Relaxed structures from a DFT study of these cases:
- an O vacancy with added 2 H near the interface of amorphous SiO2 on amorphous InGaZnO4
- an O vacancy near the interface of amorphous SiO2 on amorphous InGaZnO4

They can include metastable forms and reference structures, such as a clean host or a free molecule. Learned potentials proposed many of the starting structures, and made any amorphous part.

A periodic cell (Ga20H2In20O149Si35Zn20, charge +2), relaxed in r2SCAN:
246
Lattice="11 0 0 0 11 0 0 0 26.3236" pbc="T T T"
O 7.586 9.857 0.148
Si 9.239 10.042 0.062
O 6.785 1.863 0.325
O 1.471 7.627 0.336
O 9.66 0.501 0.459
O 4.646 3.595 0.51
Zn 8.836 2.162 0.606
Ga 6.301 0.143 0.657
In 5.102 5.678 0.68
Zn 0.319 5.91 0.682
O 2.118 10.502 0.703
O 2.137 2.576 0.797
O 9.396 6.15 1.092
O 6.273 7.361 1.165
O 10.093 9.063 1.186
Ga 1.071 9.116 1.472
Zn 2.818 3.9 2.111
H 9.566 9.041 2.063
In 1.934 1.039 2.22
O 8.995 3.227 2.216
O 0.946 4.805 2.274
In 7.94 6.911 2.294
O 6.202 10.885 2.443
O 4.2 5.29 2.592
Ga 10.631 3.587 2.911
O 2.223 8.176 2.911
O 0.785 10.301 2.992
Zn 5.114 9.419 3.135
O 5.984 2.778 3.168
O 8.512 8.727 3.19
O 3.546 10.673 3.221
O 0.415 1.992 3.327
H 1.437 7.687 3.277
O 3.123 2.417 3.474
Zn 7.841 2.463 3.527
Ga 5.523 4.457 3.679
O 7.032 5.576 3.74
Zn 3.603 6.827 3.695
In 5.007 1.121 3.945
Zn 7.555 10.227 3.905
Zn 0.61 5.861 4.113
O 5.091 7.889 4.243
Ga 2.178 9.861 4.194
O 8.514 0.835 4.376
In 10.125 7.948 4.509
O 10.318 4.397 4.604
In 10.631 0.58 4.663
O 2.376 6.046 4.941
O 5.906 10.445 4.975
Zn 6.649 7.28 5.164
Ga 2.601 2.139 5.258
O 1.794 0.465 5.364
O 4.833 4.595 5.396
In 8.415 4.978 5.445
O 10.671 9.682 5.529
O 7.341 3.18 5.573
O 8.48 7.041 5.552
O 2.728 8.922 5.668
O 4.341 1.816 5.88
Zn 4.863 9.172 6.073
O 0.181 6.905 6.234
O 1.913 3.523 6.297
Ga 3.219 4.952 6.295
O 10.236 1.803 6.371
In 8.105 1.362 6.496
Zn 10.898 3.634 6.472
Ga 1.901 7.467 6.536
Ga 5.692 3.502 6.718
O 6.176 7.91 7.035
O 8.229 10.409 7.187
O 9.457 4.825 7.322
In 2.046 10.423 7.297
O 3.078 6.362 7.448
Zn 10.09 9.692 7.392
O 6.201 1.783 7.592
O 6.651 4.925 7.62
O 4.236 10.133 7.645
Ga 4.535 0.957 7.697
Ga 10.143 6.582 7.722
O 4.066 3.858 7.859
Ga 7.533 8.861 7.887
O 2.736 1.275 8.088
O 9.213 8.082 8.229
O 1.588 8.545 8.15
Zn 10.421 1.563 8.45
Ga 2.41 3.03 8.428
O 0.289 10.858 8.389
O 8.558 2.246 8.486
Zn 5.707 6.582 8.48
Ga 7.993 4.065 8.64
O 0.554 3.217 8.735
O 0.455 6.059 8.924
In 2.345 6.958 9.44
Ga 6.791 1.511 9.456
O 4.375 7.652 9.535
O 6.895 9.236 9.578
O 5.012 0.763 9.682
Ga 10.809 4.569 9.799
In 4.788 9.631 9.837
O 6.634 3.345 9.905
Zn 4.835 4.084 9.863
O 8.983 4.946 9.947
Zn 0.902 9.655 10.014
O 3.113 3.037 10.212
O 6.341 6.184 10.44
O 3.56 5.535 10.591
O 2.839 10.158 10.737
O 10.327 10.454 10.837
O 7.679 0.758 10.861
In 3.136 1.156 11.035
In 8.39 9.707 10.964
O 1.402 8.03 11.086
Ga 7.973 5.891 11.253
O 9.801 2.603 11.417
O 0.59 4.964 11.411
Ga 4.82 6.749 11.365
Zn 2.42 4.269 11.567
O 9 7.356 11.671
Ga 10.6 0.976 11.878
In 7.764 2.679 11.87
O 1.293 1.689 12.004
O 4.794 8.558 12.033
O 5.711 2.532 12.327
In 0.169 6.939 12.376
O 7.616 4.674 12.589
Zn 10.591 3.881 12.699
In 2.714 8.969 12.756
O 7.608 9.524 12.874
O 3.616 1.138 13.087
O 4.602 5.774 13.093
O 9.926 0.101 13.415
O 2.216 6.897 13.384
Si 5.129 1.573 13.537
O 2.51 4.197 13.489
Zn 8.54 7.932 13.582
Ga 5.774 9.237 13.554
O 5.948 0.171 13.667
O 10.222 5.56 13.665
O 10.438 8.443 13.693
O 1.383 10.232 13.734
Zn 7.92 0.224 13.873
In 5.984 4.265 13.928
Si 3.147 5.666 13.919
In 1.929 2.075 14.05
O 8.231 2.145 14.03
Si 10.855 9.941 14.145
O 10.868 2.709 14.184
O 6.645 7.773 14.388
O 4.08 9.236 14.51
O 5.126 2.575 14.776
Si 9.469 2.598 15.015
Si 9.761 5.514 15.219
O 8.66 6.714 15.43
O 3.447 5.697 15.502
O 9.092 4.083 15.553
O 6.382 5.336 15.565
Si 7.003 6.779 15.639
O 10.397 10.082 15.705
O 2.092 2.065 16.025
O 0.052 5.741 16.141
Si 4.045 9.709 16.088
O 9.712 1.592 16.248
O 5.394 10.581 16.269
O 7.905 10.79 16.409
O 2.747 10.562 16.495
Si 9.511 0.04 16.656
O 4.402 3.757 17.047
Si 3.603 5.138 17.025
O 6.634 7.472 17.044
O 4.185 8.473 17.104
Si 6.523 0.191 17.227
Si 2.47 1.029 17.175
O 6.321 1.79 17.358
O 2.1 4.965 17.627
Si 0.59 5.539 17.642
Si 4.984 2.547 17.919
Si 5.244 7.531 17.884
O 3.804 1.44 18.023
O 4.465 6.127 17.983
O 9.905 10.776 18.186
O 1.269 0.927 18.256
O 0.586 7.016 18.311
O 10.587 4.568 18.475
O 6.502 10.543 18.712
Si 10.9 0.721 19.062
O 10.051 2.085 19.281
O 5.722 8.104 19.332
O 5.424 3.134 19.374
O 2.619 8.159 19.612
Si 10.339 3.596 19.743
Si 1.196 7.391 19.744
Si 5.893 9.629 19.896
O 4.376 10.019 20.343
O 3.15 3.942 20.366
O 0.217 0.031 20.481
O 0.668 3.506 20.644
Si 4.735 3.865 20.62
O 1.438 6.024 20.568
O 0.198 8.377 20.551
O 9.15 4.16 20.718
O 5.212 5.402 20.845
Si 3.345 8.893 20.867
Si 1.819 4.534 21.032
O 6.77 9.773 21.244
Si 0.61 9.737 21.345
O 2.19 9.656 21.708
O 4.049 7.723 21.766
O 5.033 3.033 21.975
Si 4.997 6.449 22.052
Si 8.854 3.979 22.295
O 6.477 6.972 22.402
O 7.622 2.973 22.522
O 1.973 4.6 22.638
O 10.834 9.808 22.748
Si 6.749 10.342 22.778
O 6.089 0.818 22.853
Si 6.159 2.418 22.942
O 8.915 7.998 22.88
O 10.204 3.512 23.058
O 8.486 5.388 23.082
Si 7.825 6.874 23.233
O 8.319 10.551 23.189
O 4.362 5.619 23.334
Si 9.448 9.434 23.431
Si 2.881 5.142 23.827
O 6.029 9.354 23.817
O 5.809 2.898 24.457
O 2.209 6.498 24.459
Si 10.571 3.534 24.634
O 7.514 6.938 24.846
O 0.752 2.465 24.902
O 2.917 3.908 24.905
O 2.8 9.214 24.943
O 9.752 9.354 25.028
O 3.018 1.075 25.147
O 10.854 5.035 25.269
O 9.144 3.224 25.379
Si 2.264 2.516 25.488
Si 2.647 7.667 25.474
In 6.096 8.413 25.604
In 8.659 5.319 25.666
Si 3.203 10.573 25.77
Si 5.987 3.168 26.031
O 4.16 7.269 25.985
O 6.835 4.558 26.319
O 4.761 10.353 26.276

A periodic cell (Ga20H2In20O149Si35Zn20, charge +2), relaxed in r2SCAN:
246
Lattice="11 0 0 0 11 0 0 0 26.3236" pbc="T T T"
O 6.82 4.575 0.003
O 7.417 9.955 0.013
Si 9.059 9.956 0.112
O 1.581 7.473 0.325
O 6.727 1.895 0.416
O 4.612 3.685 0.539
Zn 8.853 2.059 0.619
Zn 0.463 5.741 0.628
Ga 6.188 0.171 0.693
O 9.579 0.341 0.666
O 2.263 10.431 0.689
O 2.216 2.456 0.754
In 5.149 5.784 0.802
O 6.374 7.443 1.097
O 9.29 5.798 1.194
O 9.451 8.76 1.238
H 9.125 4.897 1.621
Ga 1.932 8.805 1.63
H 10.03 9.122 1.931
Zn 3.035 3.825 2.031
O 9.091 3.309 2.148
In 1.983 0.933 2.193
O 1.025 4.702 2.214
In 8.021 7.161 2.278
O 3.434 8.082 2.304
O 6.006 10.788 2.467
O 4.326 5.293 2.673
Ga 10.769 3.461 2.921
Zn 4.81 9.288 2.884
O 0.921 9.735 2.871
O 0.321 1.729 3.16
O 5.974 2.793 3.165
Zn 7.841 2.516 3.429
O 3.402 10.762 3.405
O 3.046 2.444 3.464
O 7.17 5.617 3.722
Ga 5.649 4.5 3.756
Zn 3.782 6.899 3.82
O 8.111 8.569 3.785
Zn 7.402 10.309 3.928
In 4.975 1.149 4.011
Zn 0.716 5.852 4.046
O 8.495 0.891 4.238
O 5.227 8.095 4.435
Ga 1.968 9.977 4.392
In 10.137 7.894 4.488
O 10.44 4.319 4.565
In 10.509 0.654 4.775
O 2.438 6.098 4.903
Zn 6.934 7.491 5.184
Ga 2.563 2.199 5.253
O 6.101 10.864 5.272
O 1.654 0.575 5.438
O 4.843 4.617 5.423
In 8.498 4.91 5.387
O 10.797 9.686 5.413
O 7.294 3.212 5.551
O 2.714 8.97 5.679
O 8.681 6.904 5.835
O 4.246 1.847 5.908
Zn 5.022 9.293 6.047
O 0.246 6.939 6.167
O 1.891 3.576 6.296
Ga 3.216 4.992 6.296
In 7.883 1.298 6.416
O 10.061 1.863 6.386
Ga 1.93 7.514 6.54
Zn 10.908 3.621 6.562
Ga 5.689 3.597 6.774
O 6.299 7.999 7.075
O 8.352 10.423 7.152
O 9.456 4.761 7.336
Zn 10.196 9.675 7.337
O 3.094 6.408 7.441
In 2.101 10.46 7.373
O 6.144 1.89 7.62
Ga 10.051 6.602 7.558
O 4.268 10.178 7.619
Ga 4.526 1.011 7.701
O 6.636 4.964 7.692
O 4.025 3.909 7.875
Ga 7.634 8.924 7.946
O 2.744 1.303 8.175
O 1.583 8.587 8.158
O 9.309 8.145 8.268
Zn 10.309 1.547 8.443
O 0.293 10.906 8.359
O 8.471 2.216 8.51
Ga 2.39 3.065 8.457
Zn 5.746 6.668 8.472
O 0.525 3.222 8.727
Ga 7.981 4.061 8.66
O 0.425 6.097 8.8
In 2.318 6.973 9.422
Ga 6.792 1.547 9.504
O 4.368 7.69 9.524
O 6.929 9.313 9.602
O 5.027 0.778 9.695
Ga 10.792 4.651 9.726
In 4.804 9.659 9.838
Zn 4.829 4.139 9.862
O 6.617 3.378 9.954
O 8.963 4.963 9.955
Zn 0.876 9.67 10.004
O 3.112 3.077 10.232
O 6.331 6.232 10.451
O 3.535 5.58 10.589
O 2.826 10.181 10.715
O 10.322 10.504 10.816
O 7.658 0.792 10.936
In 3.114 1.179 11.016
In 8.396 9.754 11.013
O 1.384 8.05 11.074
Ga 7.957 5.912 11.259
O 9.781 2.627 11.432
O 0.569 5.012 11.358
Ga 4.8 6.785 11.358
Zn 2.394 4.308 11.561
O 8.989 7.374 11.685
Ga 10.589 1.012 11.878
In 7.755 2.724 11.904
O 1.281 1.727 12.001
O 4.78 8.591 12.028
O 5.698 2.573 12.365
In 0.146 6.962 12.363
O 7.593 4.718 12.615
Zn 10.611 3.901 12.671
In 2.694 8.995 12.735
O 7.596 9.536 12.91
O 3.595 1.149 13.072
O 4.569 5.798 13.092
O 9.907 0.116 13.4
O 2.189 6.929 13.386
Si 5.098 1.59 13.547
O 2.468 4.228 13.485
Zn 8.523 7.937 13.593
Ga 5.754 9.254 13.558
O 5.925 0.192 13.665
O 10.24 5.566 13.666
O 10.426 8.462 13.689
O 1.367 10.258 13.718
Zn 7.897 0.253 13.871
In 5.933 4.279 13.925
Si 3.115 5.693 13.916
In 1.92 2.096 14.048
O 8.215 2.165 14.055
Si 10.841 9.962 14.131
O 10.856 2.726 14.177
O 6.602 7.77 14.383
O 4.053 9.244 14.502
O 5.057 2.588 14.79
Si 9.466 2.616 15.02
Si 9.753 5.529 15.21
O 8.635 6.72 15.399
O 3.418 5.703 15.502
O 9.097 4.099 15.565
O 6.36 5.33 15.569
Si 6.976 6.777 15.625
O 10.391 10.104 15.695
O 2.048 2.062 16.032
Si 4.024 9.717 16.075
O 0.021 5.785 16.16
O 5.374 10.592 16.24
O 9.708 1.609 16.257
O 7.894 10.805 16.393
O 2.723 10.561 16.492
Si 9.501 0.053 16.647
Si 3.575 5.152 17.027
O 6.623 7.469 17.037
O 4.371 3.77 17.073
O 4.178 8.49 17.102
Si 6.503 0.204 17.193
Si 2.444 1.026 17.174
O 6.301 1.802 17.325
O 2.072 4.984 17.635
Si 0.557 5.546 17.653
Si 4.965 2.542 17.907
Si 5.233 7.538 17.873
O 3.787 1.434 18.011
O 4.439 6.144 17.98
O 9.891 10.763 18.176
O 1.258 0.914 18.277
O 0.54 7.004 18.365
O 10.561 4.547 18.467
O 6.464 10.555 18.676
Si 10.884 0.69 19.071
O 10.028 2.053 19.298
O 5.714 8.109 19.323
O 5.425 3.084 19.378
O 2.597 8.154 19.631
Si 10.318 3.57 19.729
Si 1.184 7.369 19.783
Si 5.882 9.641 19.868
O 3.143 3.893 20.337
O 4.372 10.008 20.359
O 0.194 10.986 20.489
O 0.649 3.484 20.626
Si 4.727 3.829 20.608
O 1.459 5.996 20.59
O 0.197 8.336 20.631
O 9.132 4.137 20.718
O 5.197 5.374 20.803
Si 3.342 8.881 20.88
Si 1.818 4.489 21.009
O 6.8 9.822 21.185
Si 0.607 9.717 21.386
O 2.194 9.645 21.733
O 4.053 7.697 21.763
O 5.013 3.03 21.991
Si 4.996 6.413 22.017
Si 8.841 3.967 22.29
O 6.49 6.911 22.362
O 7.585 3.007 22.565
O 1.975 4.504 22.616
Si 6.759 10.353 22.727
O 8.914 8.023 22.85
O 10.847 9.812 22.805
O 6.084 0.821 22.864
Si 6.128 2.42 22.973
O 10.178 3.473 23.063
O 8.521 5.394 23.093
Si 7.834 6.893 23.198
O 8.323 10.574 23.16
O 4.368 5.556 23.285
Si 9.435 9.451 23.45
O 6.039 9.299 23.692
Si 2.905 5.044 23.787
O 2.21 6.388 24.424
O 5.78 2.876 24.504
Si 10.54 3.468 24.636
O 7.544 6.957 24.818
O 0.717 2.417 24.928
O 2.924 3.804 24.858
O 2.797 9.123 24.895
O 2.954 0.989 25.014
O 9.652 9.353 25.063
O 10.79 4.991 25.265
Si 2.258 2.427 25.446
O 9.121 3.142 25.389
Si 2.707 7.562 25.402
In 8.593 5.26 25.521
In 6.06 8.442 25.518
Si 3.207 10.517 25.668
O 4.25 7.192 25.827
Si 5.946 3.199 26.076
O 4.771 10.349 26.133

A periodic cell (Ga20H2In20O149Si35Zn20, charge +2), relaxed in r2SCAN:
246
Lattice="11 0 0 0 11 0 0 0 26.3236" pbc="T T T"
O 4.752 10.257 0.096
Si 9.292 9.93 0.177
O 6.854 1.795 0.291
O 7.615 9.827 0.266
O 4.755 3.581 0.514
O 1.898 7.095 0.454
O 9.742 0.377 0.65
Zn 8.911 2.047 0.637
Zn 0.5 5.533 0.604
Ga 6.3 0.108 0.724
O 2.178 2.611 0.798
In 5.365 5.621 0.755
O 1.997 10.449 0.766
O 9.394 5.716 1.114
O 6.627 7.245 1.098
O 10.076 8.822 1.155
H 2.144 7.429 1.375
H 9.161 4.832 1.547
Ga 0.782 9.253 1.717
Zn 2.913 3.949 2.134
O 9.066 3.312 2.172
In 1.937 1.093 2.253
O 0.978 4.804 2.334
In 8.269 7.162 2.345
O 6.186 0.027 2.518
O 4.241 5.404 2.561
O 2.022 8.242 2.761
Ga 10.673 3.613 3.032
O 0.686 10.465 3.119
O 5.985 2.965 3.166
Zn 5.108 9.557 3.232
O 3.489 10.783 3.203
O 0.465 2.058 3.422
O 3.13 2.5 3.492
Zn 7.824 2.589 3.514
Zn 3.453 6.997 3.592
Ga 5.553 4.652 3.743
O 7.093 5.728 3.826
O 7.846 8.642 3.8
In 4.966 1.293 3.941
Ga 2.169 9.813 4.101
Zn 7.47 10.455 4.11
Zn 0.576 5.932 4.234
O 4.965 7.979 4.234
O 8.541 0.992 4.37
O 10.249 4.479 4.637
In 9.892 8.051 4.584
In 10.639 0.63 4.741
O 2.367 6.096 4.873
O 5.738 10.624 5.04
Zn 6.739 7.478 5.063
Ga 2.559 2.209 5.278
O 1.793 0.529 5.385
O 4.813 4.692 5.423
In 8.308 5.013 5.547
O 7.273 3.202 5.584
O 2.668 8.974 5.631
O 10.61 9.716 5.588
O 4.322 1.971 5.909
O 8.554 7.019 5.948
O 0.171 6.954 6.1
Zn 4.781 9.184 6.053
O 1.879 3.617 6.273
Ga 3.179 5.042 6.255
O 10.223 1.864 6.42
In 8.09 1.452 6.537
Zn 10.88 3.697 6.521
Ga 1.845 7.561 6.529
Ga 5.608 3.525 6.724
O 6.146 7.971 6.971
O 8.172 10.452 7.081
In 1.994 10.509 7.278
O 9.438 4.821 7.374
O 3.005 6.436 7.414
Ga 9.966 6.699 7.544
Zn 10.043 9.809 7.462
O 6.165 1.815 7.626
O 6.628 4.94 7.616
O 4.169 10.171 7.631
Ga 4.505 0.984 7.678
Ga 7.495 8.915 7.843
O 4.025 3.96 7.879
O 2.715 1.352 8.072
O 1.537 8.631 8.12
O 9.189 8.213 8.306
Ga 2.403 3.103 8.442
Zn 5.681 6.625 8.418
O 0.267 10.957 8.429
Zn 10.406 1.664 8.519
O 8.527 2.273 8.522
O 0.551 3.323 8.726
Ga 7.939 4.079 8.675
O 0.344 6.219 8.787
In 2.279 7.004 9.399
Ga 6.72 1.525 9.487
O 4.337 7.667 9.486
O 6.837 9.284 9.53
O 4.951 0.777 9.687
Ga 10.757 4.741 9.678
In 4.732 9.648 9.8
O 6.585 3.362 9.926
Zn 4.803 4.144 9.864
O 8.929 4.952 9.976
Zn 0.865 9.683 10.007
O 3.1 3.065 10.225
O 6.287 6.186 10.417
O 3.479 5.583 10.565
O 2.795 10.169 10.72
O 7.629 0.753 10.863
In 8.345 9.689 10.924
O 10.283 10.432 10.851
In 3.103 1.17 11.016
O 1.363 8.043 11.067
O 0.531 5.015 11.327
Ga 7.913 5.9 11.258
Ga 4.764 6.768 11.325
O 9.76 2.562 11.42
Zn 2.349 4.301 11.531
O 8.951 7.362 11.662
Ga 10.566 0.953 11.887
In 7.739 2.68 11.878
O 1.257 1.684 11.985
O 4.756 8.565 12.003
O 5.688 2.521 12.332
In 0.129 6.947 12.355
Zn 10.579 3.873 12.628
O 7.569 4.679 12.591
In 2.684 8.972 12.729
O 7.571 9.526 12.846
O 3.583 1.123 13.069
O 4.556 5.768 13.056
O 9.9 0.088 13.433
O 2.178 6.906 13.371
Si 5.092 1.559 13.531
O 2.449 4.207 13.455
Ga 5.748 9.228 13.525
O 10.226 5.534 13.644
Zn 8.51 7.942 13.563
O 5.915 0.163 13.675
O 10.409 8.431 13.692
O 1.358 10.223 13.715
Zn 7.891 0.221 13.843
In 5.923 4.257 13.904
Si 3.106 5.666 13.887
In 1.902 2.08 14.026
O 8.205 2.136 14.034
O 10.844 2.709 14.149
Si 10.838 9.926 14.143
O 6.618 7.75 14.347
O 4.063 9.21 14.489
O 5.061 2.569 14.765
Si 9.459 2.585 15
Si 9.752 5.5 15.194
O 8.638 6.691 15.39
O 6.353 5.317 15.541
O 3.428 5.673 15.469
O 9.095 4.069 15.551
Si 6.982 6.758 15.597
O 10.415 10.062 15.713
O 2.068 2.047 16.005
O 0.026 5.756 16.139
Si 4.037 9.677 16.065
O 9.713 1.574 16.233
O 5.401 10.521 16.263
O 7.916 10.756 16.405
O 2.747 10.544 16.462
Si 9.519 0.021 16.649
O 4.391 3.735 17.023
Si 3.595 5.117 16.992
O 6.618 7.463 16.999
Si 2.469 1.008 17.143
O 4.154 8.441 17.087
Si 6.529 0.153 17.206
O 6.319 1.753 17.305
O 2.094 4.954 17.6
Si 0.583 5.522 17.626
Si 5.234 7.505 17.846
Si 4.989 2.516 17.869
O 3.806 1.415 17.986
O 4.464 6.097 17.953
O 1.284 0.89 18.241
O 9.915 10.746 18.181
O 0.578 6.977 18.345
O 10.603 4.519 18.452
O 6.508 10.527 18.704
Si 10.927 0.668 19.058
O 10.08 2.032 19.292
O 5.453 3.089 19.324
O 5.727 8.069 19.293
O 2.639 8.09 19.633
Si 10.385 3.545 19.717
Si 1.202 7.347 19.771
Si 5.908 9.587 19.869
O 3.204 3.976 20.32
O 4.396 9.968 20.338
O 0.274 10.981 20.475
O 0.722 3.461 20.611
Si 4.788 3.842 20.564
O 1.427 5.988 20.616
O 0.224 8.344 20.59
O 9.194 4.109 20.699
O 5.326 5.362 20.786
Si 3.388 8.827 20.872
Si 1.86 4.496 21.015
O 6.79 9.684 21.219
Si 0.663 9.704 21.368
O 2.244 9.587 21.732
O 4.126 7.659 21.758
O 5.058 3.001 21.923
Si 5.089 6.386 22.008
Si 8.903 3.922 22.266
O 6.564 6.917 22.388
O 7.628 2.99 22.544
O 2.039 4.5 22.623
O 6.124 0.776 22.741
Si 6.813 10.313 22.727
O 8.994 8.022 22.822
O 10.914 9.815 22.787
Si 6.166 2.369 22.896
O 10.234 3.397 23.031
O 8.618 5.368 23.052
O 8.389 10.58 23.066
Si 7.939 6.873 23.172
O 4.469 5.498 23.258
Si 9.493 9.467 23.415
Si 3.004 5.014 23.78
O 6.166 9.352 23.844
O 5.786 2.763 24.428
O 2.383 6.397 24.422
Si 10.658 3.389 24.59
O 7.689 6.917 24.796
O 0.854 2.353 24.862
O 3.023 3.783 24.862
O 9.679 9.402 25.022
O 2.836 9.06 25.116
O 10.937 4.926 25.182
O 3.067 0.955 25.256
O 9.268 3.089 25.393
Si 2.35 2.428 25.499
In 8.719 5.201 25.45
Si 2.923 7.476 25.474
In 6.293 8.371 25.612
O 4.46 7.148 25.895
Si 3.184 10.456 25.929
Si 6.039 3.087 25.983
O 6.942 4.454 26.166

A periodic cell (Ga20H2In20O149Si35Zn20, charge +2), relaxed in r2SCAN:
246
Lattice="11 0 0 0 11 0 0 0 26.3236" pbc="T T T"
Si 9.302 10.09 0.101
O 4.76 10.32 0.095
O 7.639 9.957 0.188
O 6.85 1.89 0.352
O 1.955 7.132 0.433
O 9.803 0.52 0.532
O 4.76 3.706 0.537
Zn 0.49 5.587 0.57
Ga 6.307 0.189 0.715
Zn 8.983 2.199 0.72
O 2.181 2.596 0.758
In 5.48 5.764 0.828
O 2.014 10.473 0.753
O 9.622 6.108 0.946
O 6.653 7.452 1.119
O 10.02 9.017 1.187
H 2.19 7.493 1.343
Ga 0.779 9.338 1.694
Zn 3.213 3.856 1.943
In 8.54 7.472 1.985
In 1.959 1.139 2.254
O 1.063 4.872 2.314
O 9.267 3.169 2.367
O 6.223 10.973 2.504
O 4.372 5.391 2.609
O 1.91 8.218 2.732
Zn 5.081 9.535 3.134
O 0.698 10.564 3.093
O 6.073 2.869 3.173
Ga 10.797 3.75 3.208
O 3.498 10.736 3.201
O 3.267 2.465 3.396
Zn 0.903 6.515 3.435
Zn 7.919 2.523 3.562
O 0.71 2.206 3.733
O 8.077 8.557 3.707
Ga 5.644 4.534 3.785
Zn 3.741 6.836 3.836
In 5.014 1.24 3.99
O 7.088 5.657 3.963
Zn 7.514 10.346 4.034
Ga 2.154 9.853 4.146
O 5.124 8.013 4.215
O 8.585 0.878 4.397
In 10.008 7.93 4.603
In 10.658 0.593 4.784
O 10.302 4.523 4.822
O 2.325 6.146 4.871
Zn 6.877 7.422 4.993
Ga 2.446 2.191 5.117
O 5.855 10.609 5.057
O 1.818 0.436 5.4
O 4.753 4.589 5.403
O 7.267 3.124 5.622
In 8.326 4.955 5.564
O 2.767 8.896 5.561
O 10.737 9.617 5.601
H 0.153 5.909 5.731
O 4.215 1.896 5.886
O 8.648 6.994 5.966
Zn 4.875 9.188 6.042
O 1.853 3.533 6.289
Ga 3.143 4.921 6.266
O 0.216 6.732 6.271
Ga 1.969 7.465 6.437
In 8.045 1.348 6.548
O 10.197 1.75 6.488
Zn 10.835 3.584 6.569
Ga 5.592 3.471 6.734
O 6.183 7.917 6.942
O 8.224 10.357 7.079
In 1.99 10.417 7.292
O 9.372 4.757 7.443
O 3.061 6.335 7.408
Zn 10.078 9.694 7.457
Ga 4.436 0.959 7.649
O 6.113 1.751 7.618
O 6.578 4.896 7.621
O 4.167 10.128 7.614
Ga 9.895 6.604 7.7
O 3.997 3.853 7.88
Ga 7.493 8.862 7.862
O 1.508 8.499 7.978
O 2.663 1.254 8.152
Ga 2.35 3.019 8.433
Zn 5.612 6.592 8.379
O 9.174 8.155 8.376
O 8.47 2.199 8.542
O 0.268 10.844 8.472
Zn 10.349 1.541 8.568
O 0.491 3.235 8.735
Ga 7.896 4.027 8.687
O 0.303 6.127 8.878
In 2.229 6.979 9.374
Ga 6.669 1.49 9.496
O 4.29 7.657 9.466
O 6.815 9.289 9.527
O 4.907 0.747 9.702
Ga 10.715 4.625 9.745
Zn 4.75 4.112 9.845
In 4.707 9.628 9.806
O 6.533 3.33 9.925
O 8.883 4.91 9.999
Zn 0.821 9.714 10.101
O 3.043 3.049 10.223
O 6.253 6.181 10.402
O 3.443 5.569 10.551
O 2.758 10.145 10.738
O 7.572 0.746 10.896
In 8.299 9.697 10.945
O 10.22 10.478 10.868
In 3.069 1.153 11.01
O 1.312 8.032 11.042
Ga 7.868 5.889 11.259
Ga 4.729 6.75 11.311
O 9.721 2.577 11.434
O 0.501 4.976 11.371
Zn 2.329 4.29 11.539
O 8.912 7.348 11.663
Ga 10.523 0.975 11.933
In 7.693 2.677 11.883
O 1.225 1.672 11.995
O 4.73 8.551 11.996
O 5.644 2.527 12.341
In 0.089 6.935 12.344
O 7.524 4.675 12.599
Zn 10.527 3.878 12.671
In 2.661 8.96 12.738
O 7.545 9.516 12.868
O 3.549 1.111 13.066
O 4.523 5.765 13.051
O 2.145 6.901 13.361
O 9.865 0.083 13.463
Si 5.054 1.552 13.533
O 2.426 4.205 13.464
Ga 5.721 9.216 13.525
Zn 8.478 7.921 13.568
O 5.883 0.157 13.665
O 10.179 5.544 13.657
O 10.374 8.423 13.688
O 1.324 10.204 13.714
Zn 7.854 0.215 13.875
In 5.882 4.251 13.916
Si 3.078 5.667 13.889
In 1.882 2.087 14.027
O 8.173 2.134 14.046
O 10.812 2.692 14.158
Si 10.807 9.912 14.155
O 6.584 7.73 14.344
O 4.04 9.202 14.492
O 5.02 2.557 14.772
Si 9.428 2.579 15.014
Si 9.719 5.501 15.212
O 8.606 6.69 15.413
O 3.408 5.68 15.47
O 9.071 4.065 15.564
O 6.325 5.308 15.552
Si 6.949 6.752 15.606
O 10.392 10.045 15.727
O 2.056 2.074 16.003
O 0.004 5.756 16.14
Si 4.016 9.691 16.064
O 9.691 1.567 16.242
O 5.38 10.538 16.247
O 2.725 10.566 16.443
O 7.893 10.759 16.399
Si 9.498 0.015 16.657
O 4.383 3.752 17.04
Si 3.577 5.128 16.997
O 6.585 7.471 16.998
Si 2.449 1.026 17.134
O 4.133 8.471 17.105
Si 6.504 0.167 17.197
O 6.3 1.766 17.302
O 2.075 4.955 17.598
Si 0.566 5.527 17.628
Si 4.971 2.524 17.88
Si 5.209 7.524 17.857
O 3.786 1.424 17.984
O 4.434 6.12 17.956
O 1.255 0.907 18.219
O 9.89 10.753 18.192
O 0.57 6.988 18.332
O 10.587 4.53 18.457
O 6.477 10.54 18.692
Si 10.909 0.685 19.054
O 10.061 2.046 19.297
O 5.433 3.075 19.344
O 5.718 8.087 19.301
O 2.632 8.087 19.634
Si 10.371 3.559 19.728
Si 1.188 7.356 19.763
Si 5.888 9.61 19.87
O 3.197 4.004 20.318
O 4.375 9.974 20.345
O 0.284 -0.001 20.462
O 0.717 3.465 20.608
Si 4.776 3.849 20.578
O 1.395 5.996 20.608
O 0.21 8.363 20.569
O 9.189 4.134 20.707
O 5.338 5.363 20.785
Si 3.379 8.821 20.877
Si 1.847 4.51 21.013
O 6.78 9.757 21.211
Si 0.657 9.716 21.351
O 2.231 9.578 21.735
O 4.124 7.654 21.756
O 5.022 3.018 21.952
Si 5.097 6.386 22.009
Si 8.892 3.955 22.277
O 6.566 6.929 22.389
O 7.597 3.043 22.531
O 2.031 4.522 22.618
Si 6.795 10.364 22.726
O 6.121 0.832 22.801
O 8.978 8.04 22.841
O 10.895 9.839 22.76
Si 6.152 2.428 22.931
O 10.206 3.377 23.027
O 8.635 5.395 23.067
O 8.37 10.597 23.09
Si 7.933 6.877 23.195
O 4.478 5.489 23.25
Si 9.486 9.485 23.404
Si 3.01 5.013 23.774
O 6.107 9.391 23.806
O 2.424 6.407 24.419
O 5.809 2.859 24.47
Si 10.641 3.405 24.582
O 0.814 2.329 24.841
O 3.018 3.759 24.834
O 7.657 6.94 24.809
O 9.723 9.44 25.011
O 0.007 4.915 25.139
O 2.877 9.077 25.096
O 3.051 0.954 25.201
Si 2.313 2.413 25.448
O 9.249 3.166 25.413
Si 2.969 7.491 25.46
In 8.794 5.289 25.571
In 6.295 8.449 25.57
O 4.508 7.182 25.892
Si 3.196 10.477 25.901
Si 6.061 3.183 26.026
O 6.975 4.537 26.252
